{"compound": "ScRu2Bi", "space_group": "Fm-3m, no. 225", "method": "r2SCAN meta-GGA", "formation energy [eV/atom]": -0.32}
{"compound": "Ti2RhPd5", "space_group": "Pbam, no. 55", "method": "r2SCAN meta-GGA", "formation energy [eV/atom]": -0.66}
{"compound": "K6Ti2OS6", "space_group": "P2_1/c, no. 14", "method": "r2SCAN+rVV10", "formation energy [eV/atom]": -1.75}
{"compound": "SrCaSn", "space_group": "P-62m", "method": "r2SCAN meta-GGA", "formation energy [eV/atom]": -0.78}